Simulation summary

Crystal & Space group & Case & Functional & Formation energy per atom [eV/atom] \\
\hline
Sn2(PO4)Cl & Ama2, no. 40 & - & r2SCAN & -1.85 \\
Ca2AgGaTe4 & I-42m, no. 121 & - & r2SCAN+rVV10 & -0.89 \\
AgPS & Pbcn, no. 60 & - & r2SCAN & -0.17 \\
CO & Pnma, no. 62 & - & r2SCAN+rVV10 & -0.35 \\
BaPd2Cd3 & P6/mmm, no. 191 & - & r2SCAN+rVV10 & -0.46 \\
Co32Ge8Si24B & Cm, no. 8 & NM calculation & r2SCAN & -0.28 \\
Sc4Sb3Se & Cmmm, no. 65 & - & r2SCAN & -1.29 \\
Mg2MnWO6 & P21/c, no. 14 & - & r2SCAN & -2.50 \\
NaSi2N3 & Cmc21, no. 36 & - & HSE06 & -1.10 \\
PbNi7Ta16O48 & P-1, no. 2 & - & r2SCAN+U & -2.77 \\
face-centered cubic Ni & - & - & r2SCAN & 0.00 \\
Y6GaS4 & Cmcm, no. 63 & - & r2SCAN+rVV10 & -1.85 \\